DFT results

substitutional N on the O site in amorphous Ga-Zn-O (Ga:Zn = 1:1), at an O position whose bonds measured 1.85 and 1.89 Å to Ga and 2.12 and 2.25 Å to Zn before the defect was created by DD-PBE0 (remark: a learned potential made the glass; not checked against measurements, and a related check on crystals missed; a single hole may be bound too weakly; one site in one model) → transition level below conduction band (+1/0) 2.39 eV, transition level below conduction band (0/-1) 1.86 eV, transition level above valence band (+1/0) 1.70 eV, transition level above valence band (0/-1) 2.24 eV
amorphous gallium zinc oxide (Ga:Zn = 1:2 in atomic ratio) with interstitial oxygen, site hosting a peroxide anion at net defect charge 0, cation–O distances 1.86 Å (Ga) and 2.09 Å (Zn) for one atom, 1.91 and 2.12 Å (both Zn) for the other by HSE (remark: a learned potential made the glass; not checked against measurements, and a related check on crystals missed; the RPA puts such levels lower in energy; one site in one model) → transition level below conduction band (0/-2) 1.38 eV
substitutional N on the O site in amorphous Ga-Zn-O (Ga:Zn = 2:1), O site originally coordinated by two Ga at 1.80 and 1.84 Å and one Zn at 2.13 Å by DD-PBE0 (remark: a learned potential made the glass; not checked against measurements, and a related check on crystals missed; one site in one model) → transition level below conduction band (+1/-1) 1.96 eV, transition level above valence band (+1/-1) 2.28 eV
amorphous indium zinc oxide (In:Zn = 2:1 in atomic ratio) with interstitial oxygen, site hosting a peroxide (O₂²⁻) unit at defect charge 0, one O lying 2.11 and 2.23 Å from two In atoms, the other 1.97 Å from Zn and 2.20 Å from In by HISS (remark: a learned potential made the glass; not checked against measurements, and a related check on crystals missed; a single hole may be bound too weakly; one site in one model; includes a lasting rearrangement of the glass) → transition level below conduction band (0/-1) 0.65 eV, transition level below conduction band (-1/-2) 1.59 eV, transition level above valence band (0/-1) 2.20 eV, transition level above valence band (-1/-2) 1.26 eV
substitutional N on the O site in amorphous In-Zn-O (In:Zn = 5:1), O site originally coordinated by three In atoms at 2.05, 2.09 and 2.09 Å by HSE (remark: a learned potential made the glass; not checked against measurements, and a related check on crystals missed; a single hole may be bound too weakly; one site in one model; may include the glass's own relaxation; includes a lasting rearrangement of the glass) → transition level below conduction band (+1/0) -0.04 eV, transition level below conduction band (0/-1) 0.70 eV, transition level above valence band (+1/0) 1.79 eV, transition level above valence band (0/-1) 1.06 eV
O at an interstitial site in amorphous In-Ga-Zn oxide (In:Ga:Zn = 2:3:1 at. ratio), at the position where it settles into a peroxide moiety at charge 0, one O bridging In atoms at 2.11 and 2.17 Å, the other bridging In atoms at 2.12 and 2.12 Å by HSE (remark: a learned potential made the glass; not checked against measurements, and a related check on crystals missed; a single hole may be bound too weakly; one site in one model; includes a lasting rearrangement of the glass; a lower form of another sort isn't counted) → transition level below conduction band (-1/-2) 1.63 eV, transition level above valence band (-1/-2) 0.87 eV
orthorhombic Sb2Se3, Er at the Sb position (Er_Sb), substitutional on Wyckoff letter c (multiplicity 4), selenium coordination number 6, mean neighbour distance 2.95 Å by HSE (remark: the carriers may be the host's own; a charge may not be stable; 4f levels left out) → transition level below conduction band (0/-2) 0.07 eV
interstitial O2 in amorphous InGaZnO_x (In:Ga:Zn = 2:1:2), mean of void-adjacent sites by DD-PBE0 (remark: a learned potential made the glass; not checked against measurements, and a related check on crystals missed) → transition level below conduction band (-1/-2) 0.72 eV
O at an interstitial site in amorphous In-Ga-Zn oxide (In:Ga:Zn = 4:1:1 at. ratio), at a site where it rests at charge 0 as a peroxide ion, with O bonded to Ga at 2.00 Å, In at 2.26 Å, Zn at 2.30 Å, and O bonded to Zn at 1.99 Å, Ga at 2.03 Å, In at 2.28 Å by DD-PBE0 (remark: a learned potential made the glass; not checked against measurements, and a related check on crystals missed; a single hole may be bound too weakly; one site in one model; includes a lasting rearrangement of the glass) → transition level below conduction band (0/-1) 1.46 eV, transition level below conduction band (-1/-2) 1.29 eV, transition level above valence band (0/-1) 1.66 eV, transition level above valence band (-1/-2) 1.83 eV
3R-MoS2, interstitial W (W_i) by HSE (remark: a lower state may be missing; spin-orbit coupling matters here, and is left out; less sure for a partly filled d or f shell; this method missed its lab check) → transition level below conduction band (+1/0) 0.30 eV
interstitial H in amorphous In-W-Zn oxide (In:W:Zn = 3:1:2), 155-atom sample no. 4 by r²SCAN (remark: a learned potential made the glass; not checked against measurements; the RPA puts such levels lower in energy) → transition level below conduction band (+1/-1, between each charge's most stable site, counting only the hydride at -1) -0.71 eV, transition level below conduction band (+1/-1, between each charge's most stable site) -0.49 eV
ordered Sc0.125Al0.875N [Cm, monoclinic], Ru at the Al position (Ru_Al), chemically ordered alloy, 2a site, 4 N neighbors, mean bond length 1.91 Å by HSE (remark: less sure for a partly filled d or f shell; a charge may not be stable; the host's gap may be too narrow) → transition level below conduction band (-2/-3) 0.03 eV
O at an interstitial site in amorphous In-Ga-Zn oxide (In:Ga:Zn = 10:1:1 at. ratio), site whose q = 0 optimized structure is a peroxide, cation distances 2.23 and 2.25 Å (both In) for one O, 1.97 Å (Zn), 2.26 Å (In) and 2.41 Å (In) for the other by r²SCAN (remark: a learned potential made the glass; not checked against measurements, and a related check on crystals missed; the RPA puts such levels lower in energy; one site in one model) → transition level below conduction band (0/-2) 0.35 eV
substitutional N on the O site in amorphous In-Ga-O (In:Ga = 1:5), 8-site average, each replaced O having 3 Ga neighbours by HSE (remark: a learned potential made the glass; not checked against measurements, and a related check on crystals missed; the RPA puts such levels lower in energy) → transition level below conduction band (+1/-1) 1.09 eV
ferroelectric NbLiO3, interstitial W (W_i) by r2SCAN with HSE06 band edges (remark: a lower state may be missing; spin-orbit coupling matters here, and is left out; less sure for a partly filled d or f shell; the host's gap is unsure; the guest may have taken a host atom's site) → transition level below conduction band (+2/0) 1.11 eV
interstitial hydrogen in amorphous indium–gallium–tin–zinc oxide, In:Ga:Sn:Zn = 2:1:1:2, mean of the samples by HSE06 (relaxed in HSE06) (remark: a learned potential made the glass; not checked against measurements; the RPA puts such levels lower in energy) → transition level below conduction band (+1/-1, between each charge's most stable site, counting only the hydride at -1) -1.07 eV